Calculated properties

Calculations on trigonal cesium antimony bromide (space group P$\bar{3}$m1, #164) with HSE yield a formation energy of -1.29 eV per atom.